Computed values

O16SeSr2TeV4 (C2/m, No. 12), +1.5% [100] uniaxial strain by r2SCAN → electron band mass 1.12 m_e